Relaxed structures from a DFT study of the reaction O-H* + Ti(NMe2)4 → O-Ti(NMe2)3* + HNMe2 (first ligand exchange) on hydroxylated hexagonal La2O3(0001), with 10.0 OH per nm²

They can include metastable forms and reference structures, such as a clean host or a free molecule. Learned potentials proposed many of the starting structures, and made any amorphous part.

A slab (C6H29La36N3O60Ti), relaxed in r2SCAN+rVV10 with the first 45 atoms held:
135
Lattice="11.7859 0 0 -5.893 10.2069 0 0 0 30" pbc="T T F"
O 1.963 1.134 6
O 5.891 1.134 6
O 9.82 1.134 6
O -0.001 4.536 6
O 3.927 4.536 6
O 7.856 4.536 6
O -1.966 7.938 6
O 1.963 7.938 6
O 5.891 7.938 6
La -0.001 2.267 6.603
La 3.928 2.267 6.603
La 7.856 2.267 6.603
La -1.965 5.67 6.603
La 1.963 5.67 6.603
La 5.892 5.67 6.603
La -3.93 9.072 6.603
La -0.001 9.072 6.603
La 3.928 9.072 6.603
O 3.926 0 8.106
O 7.855 0 8.106
O 11.784 0 8.106
O 1.962 3.402 8.106
O 5.891 3.402 8.106
O 9.82 3.402 8.106
O -0.002 6.805 8.106
O 3.926 6.805 8.106
O 7.855 6.805 8.106
La 1.96 1.131 9.585
La 5.888 1.131 9.585
La 9.817 1.131 9.585
La -0.005 4.533 9.585
La 3.924 4.533 9.585
La 7.853 4.533 9.585
La -1.969 7.936 9.585
La 1.96 7.936 9.585
La 5.888 7.936 9.585
O -0.004 2.265 10.241
O 3.924 2.265 10.241
O 7.853 2.265 10.241
O -1.968 5.668 10.241
O 1.96 5.668 10.241
O 5.889 5.668 10.241
O -3.933 9.07 10.241
O -0.004 9.07 10.241
O 3.924 9.07 10.241
O 5.884 1.051 12.023
O 1.889 1.168 12.034
O 9.893 1.172 12.038
O 5.892 7.928 11.958
O 3.983 4.569 12.104
O 7.8 4.569 12.09
O -1.934 7.897 12.125
O 1.922 7.901 12.113
O -0.011 4.552 12.258
La 3.901 2.217 12.686
La 7.87 2.217 12.673
La 2.036 5.647 12.724
La 5.896 5.779 12.727
La -0.005 9.071 12.653
La 3.982 9.1 12.743
La 0.006 2.233 12.827
La -2.057 5.642 12.752
La -3.99 9.097 12.76
O 5.902 2.819 14.183
O 5.865 9.898 14.185
O 2.495 3.218 14.332
O 9.275 3.214 14.319
O -4.049 7.191 14.302
O 4.034 7.177 14.291
O 3.612 0.223 14.425
O 8.146 0.189 14.398
H 5.888 3.675 14.681
O -0.024 8.696 14.995
O -1.707 5.83 15.145
O 1.646 5.875 15.085
O 5.893 5.205 15.262
O 0.026 2.357 15.443
La 5.887 0.804 15.719
La 3.676 4.707 15.749
La 5.876 7.781 15.741
La 9.745 1.369 15.786
La 8.082 4.637 15.838
La 2.064 1.352 15.858
La -2.05 8.008 15.938
La 2.051 8.043 15.881
La -0.001 4.663 16.151
O 4.219 2.418 16.675
O 7.512 2.392 16.745
O -4.178 9.309 16.717
O 4.279 9.405 16.792
O 3.842 6.649 17.221
O 7.916 6.577 17.308
O 0.005 6.928 17.269
O -1.854 3.598 17.385
O 1.543 9.886 17.442
O -1.296 9.805 17.48
H 7.599 1.869 17.555
H 4.371 2.427 17.632
O 1.977 3.956 17.551
H 3.823 9.317 17.637
H -4.101 9.127 17.658
H 3.947 0.101 17.977
H 0.769 9.69 17.989
H -0.039 2.136 18.236
H 9.513 3.468 18.24
H 5.129 4.833 18.24
H 3.733 6.678 18.175
H -0.022 7.219 18.185
H 7.948 6.558 18.268
H 0.035 0.374 18.402
H 6.245 3.556 18.755
C 0.359 1.324 18.854
N 1.816 1.398 18.944
Ti 2.415 3.299 19.112
C 5.411 4.196 19.081
H -0.308 4.331 19.247
H -3.923 9.566 19.508
N 4.289 3.418 19.563
C 2.288 0.362 19.842
H -0.12 1.405 19.843
H 3.378 0.346 19.907
H 5.791 4.862 19.87
C 0.042 4.632 20.236
H -0.012 5.731 20.29
N 1.383 4.153 20.495
H 5.396 1.915 20.57
C 4.639 2.687 20.768
H 1.885 0.476 20.863
H -0.675 4.235 20.972
H 3.765 2.185 21.195
H 5.041 3.358 21.541
C 1.833 4.552 21.809
H 1.822 5.648 21.922
H 2.851 4.212 21.997
H 1.187 4.143 22.599
